4H-SiC (P63mc), started as P63mc (form 1)
functional: GFN1-xTB (tight binding)
energy difference ΔE with respect to the P3m1 phase: 4.21 meV/atom